We ran LAK on r2SCAN geometries on an O atom (bonded to 2 In and 2 Zn; 3.86 Å from the defect) at interstitial H (charge +1; as a hydroxyl; nearest metals Zn at 2.5 Å, In at 2.6 Å, Zn at 2.7 Å, Ga at 2.9 Å and Zn at 2.9 Å) in a-InGaZnO (In:Ga:Zn = 2:1:1) (remark: such values missed their lab check; a learned potential made the glass; includes a lasting rearrangement of the glass) and found that its electric quadrupole coupling constant C_Q of the O-17 nucleus is 3.03 MHz. When heavily iodine-doped ZnSe (F-43m, 1.4×10²¹ dopant atoms/cm³ on 6.25% of the selenium sites) (neutral dopants in a periodic supercell, undoped r2SCAN lattice parameters, without SOC) is calculated with LAK on r2SCAN geometries (remark: not checked against measurements), the computed band gap of the pristine host is 2.324 eV. When a nearest-neighbor Sc_In–V_In pair in bixbyite indium(III) oxide (most stable configuration on the diffusion path) is calculated with r²SCAN (remark: a rival form or path lies close; an unsure charge correction; not checked against measurements), the relaxation volume of the defect with charge -3, electron chemical potential at the VBM is 5.7 Å3 and the V_rel (q = -3, E_F = CBM) is -10.5 Å3. When the gas-phase reaction W(OH)3Cl3 + H2O → W(OH)4Cl2 + HCl is calculated with ωB97M-V//ωB97X-D3(BJ) (remark: this method missed its lab check on transition metals' reaction enthalpies), the ΔH_r(T = 298 K) is -9.9 kJ/mol, the molar Gibbs energy change on reaction at 100 °C and a pressure of 1 bar is -8.8 kJ/mol, the molar Gibbs energy change on reaction at 200 °C and a pressure of 1 bar is -8.8 kJ/mol, the molar Gibbs energy change on reaction at 300 °C and a pressure of 1 bar is -8.8 kJ/mol and the molar Gibbs energy change on reaction at 400 °C and a pressure of 1 bar is -9.0 kJ/mol. We ran optB88-vdW//rev-vdW-DF2 on Rh(EtCp)(CO)2 adsorbed on Rh(111) precovered with 10.2 O per nm² (1.57 nm² cell) (remark: the same calculation in rev-vdW-DF2 missed its lab check on clean surfaces) and found that its E_ads (negative if bound) is -2.50 eV. We ran rev-vdW-DF2 on the band of the O-H stretch of hydrogen-bonded OH bonded to two Hf (the higher in wavenumber of 2 such; one mode per cell) at the reacting site after the step O-H* + Si(nPr)Cl3 → O-Si(nPr)Cl2* + HCl on hydroxylated monoclinic HfO2(-111), with 2.3 terminal OH and 2.3 bridging OH per nm² (1.3 nm² cell) (remark: the product may have lower forms) and found that its mean internuclear distance r of the bonds taking part in the stretch is 0.997 Å. When an O atom (bonded to 1 In and 3 Zn at 1.92 to 2.10 Å) in amorphous indium-zinc oxide (2:1 In:Zn) (non-defective cell, melt-quench realization 3) is calculated with r²SCAN (remark: such values missed their lab check; a learned potential made the glass), the electric quadrupole coupling constant C_Q of the O-17 nucleus is 2.45 MHz and the EFG tensor asymmetry is 0.81. We ran rev-vdW-DF2 on the band of the bend of SiH bonded to three Si (the lower in wavenumber of 2 such; one mode per cell) at the reacting site after the step BH3(g) → BH2* + H* (at neighbouring atoms of two dimers in one row (bare Si and bare Si)) on otherwise H-covered Si(001)-2×1 (2.4 nm² cell) (remark: the product may have lower forms) and found that its harmonic normal-mode frequency is 577 1/cm. We ran HSE06 on Se_O in monoclinic zirconium dioxide (space group P21/c) (at the O site with 3 Zr neighbors (average distance 2.09 Å), spin moment 0 μB in the +4 charge state and 1 μB in the +3 charge state, with the +4 charge state in a metastable structure) (remark: it has rearranged away from the named sites; one charge is never the lowest (negative U); such barriers missed their lab check, and real ones can be far lower) and found that its classical electron trapping barrier from configuration-coordinate potential energy curves, defect charge +4 before capture is 1.33 eV and its Marcus barrier for electron capture in charge state +4 is 0.25 eV. When a Zn atom (bonded to 5 O at 1.95 to 2.33 Å) in amorphous gallium-zinc oxide (1:1 Ga:Zn) (non-defective cell, melt-quench realization 6) is calculated with r²SCAN (remark: such values missed their lab check; a learned potential made the glass), the ⁶⁷Zn quadrupolar coupling constant C_Q is 16.3 MHz and the EFG tensor asymmetry is 0.31. When a C atom (in a molecule with no bond to the surface; bonded to 3 H and C; one of 2 alike) of intact adsorbed tricarbonyl(2,3-dimethylbutadiene)ruthenium on amorphous Al2O3 bearing 7.2 OH groups per square nanometer (0.90 nm⁻² coverage) is calculated with r2SCAN ΔSCF on r2SCAN+rVV10 geometries (remark: its lab check passed, but had no case like this; one small patch, and a learned potential made the glass; the surface is metastable, as it has a lower form), the C 1s BE (vs. E_vac of the adsorbate-free surface, one-point calibration to experiment) is 290.34 eV. When an O atom (neighbours Ga at 1.85 Å (which has 5 O), Ga at 1.87 Å (4 O), Ga at 2.02 Å (5 O); 1.45 Å from the defect) at an O vacancy (charge +2; the missing O was bonded to 3 Ga; nearest metals Ga at 1.8 Å, Ga at 2.0 Å, Ga at 2.4 Å, Ga at 3.2 Å and Ga at 3.2 Å) in amorphous gallium-zinc oxide (5:1 Ga:Zn) is calculated with r2SCAN ΔSCF (remark: not checked against measurements; a learned potential made the glass; without the cell's charged background, about 0.2 eV higher per unit of positive charge), the O 1s core-level binding energy shift relative to the O average in the defect-free film is 0.20 eV. When an adsorbed Ni monomer on Ta(110) stretched biaxially by 3% is calculated with GGA-PBEsol (remark: not checked against measurements), the surface migration energy by the hopping mechanism, easiest direction is 0.549 eV. We ran r2SCAN+rVV10 on polar orthorhombic (Pca21) HfO2 with La on 6.25% of the cation sites and Ta on 6.25% of the cation sites ((001) film at +2% biaxial strain, one quasi-random Hf28La2Ta2O64 cell, uniform polarization reversal through the tetragonal structure) (remark: the tetragonal structure is no minimum here, so the path may pass by others) and found that its average relative displacement of anions and cations on polarization reversal is 0.507 Å and its effective charge per anion over the polarization reversal path is -1.86 e. We ran HSE06 on r2SCAN geometries on an In atom (bonded to 6 O at 2.13 to 2.30 Å) in a-InGaZnO (In:Ga:Zn = 4:1:1) (non-defective cell, melt-quench realization 7) (remark: such values missed their lab check, which had only other elements; a learned potential made the glass) and found that its C_Q(¹¹⁵In) is 151 MHz. When an In atom (bonded to 4 O at 2.17 to 2.31 Å and 1 Zn at 2.65 Å; 1.9 Å from the defect's centre; 1.4 Å into the amorphous In3GaZn2O8 from the interface) at an O vacancy (charge 0; 0.4 Å into the amorphous HfO2 from the interface) in a stack of a-HfO2/a-In3GaZn2O8 stack is calculated with HSE06 ΔSCF (remark: atoms' shifts narrowly missed their lab check; one small model of the interface), the ΔE_B(In 3d) referenced to the average line position inside the a-In3GaZn2O8 layer without the defect is -0.73 eV. When an adlayer of atomic Ir on Ir(100) (slab cell with a surface area of 1.19 nm²) is calculated with r2SCAN+rVV10//rev-vdW-DF2 (remark: not checked against measurements; lies above a mixture of thinner and denser layers in rev-vdW-DF2), the mean energy of formation per adsorbate from Ir(s) at 2.5 per nm² is 0.44 eV, the mean energy of formation per adsorbate from Ir(s) at 5.0 per nm² is 0.33 eV, the mean energy of formation per adsorbate from Ir(s) at 7.6 per nm² is 0.24 eV and the mean energy of formation per adsorbate from Ir(s) at 10.1 per nm² is 0.13 eV. When a nearest-neighbor F_O–Hf_La pair in A-type lanthana (defect charge +2, at the O position coordinated by 6 lanthanum atoms at 2.73 Å) is calculated with r²SCAN, the Bader charge on a single O atom at 3.7 Å from the defect centre is -1.36 e, the q_Bader(La) averaged over 2 atoms 4.0 Å from the defect center is 2.09 e, the q_Bader(O) averaged over 2 atoms 4.2 Å from the defect center is -1.36 e, the Bader charge on a single La atom at 4.3 Å from the defect centre is 2.10 e and the Bader charge on a single La atom at 5.1 Å from the defect centre is 2.10 e. We ran HSE06 on an O vacancy with 2 added H near the interface of Al2O3 on As-terminated In0.5Ga0.5As(001) (1.0 Å from the upper As-terminated (001) face of In0.5Ga0.5As, interface 1, into amorphous Al2O3) (remark: one site in one model) and found that its total spin magnetization in charge state -2 is 0.00 μ_B. We ran r²SCAN on a Ga atom (bonded to 5 O at 1.82 to 2.20 Å) in a-InGaZnO (In:Ga:Zn = 2:1:2) (non-defective cell, melt-quench realization 7) (remark: such values missed their lab check; a learned potential made the glass; the sign means little, as η is near 1) and found that its ⁷¹Ga quadrupole coupling C_Q (eQV_zz/h) is -14.5 MHz and its EFG tensor asymmetry is 0.97. When an ordered monolayer of the carboxylic acid C8H8O2 (R-COOH → RCOO* + ½ H2, R = benzyl) on clean W(110) (4.04 molecules per square nanometre, with 2 in the computational cell) is calculated with r2SCAN+rVV10 on rev-vdW-DF2 geometries (remark: this kind of calculation missed its lab check; such changes were mostly too negative), the work function change upon coating is -1.99 eV. We ran GGA-PBEsol on S interstitial at the 1/2⟨110⟩ edge dislocation in palladium (space group Fm-3m) (b = 1/2⟨110⟩, line direction ⟨112⟩, slip plane (111), defect spacing of 9.5 Å along the line) and found that its nearest-neighbor distance of S at the dislocation core is 2.19 Å, its Löwdin charge on S at the dislocation core is 0.12 e, its lowest-energy site to core center distance is 1.2 Å and its Voronoi excess volume of its most favourable core site before segregation is 4.1 %. When the reaction Ge-S + NH3 → Ge-NH2 + H-S of one molecule with one Ge-S bond in amorphous GeS2 (at one 2.23 Å bond picked as typical, with the attacked Ge bonded to 4 S, and the leaving S to 2 Ge at an angle of 109° to the bond) is calculated with r2SCAN+rVV10 (remark: this method missed its lab check on reaction energies; a learned potential made the glass; other bonds change too), the reaction free energy (25 °C, 1 bar of each gas) is 0.98 eV, the reaction free energy (400 °C, 1 bar of each gas) is 1.61 eV and the reaction free energy (900 °C, 1 bar of each gas) is 2.39 eV. We ran RPBE on r2SCAN geometries on vanadium at the Ni position in nickel monoaluminide (space group Pm-3m) (remark: not checked against measurements) and found that its heat of solution of vanadium (references: bulk V and bulk Ni) is 1.58 eV.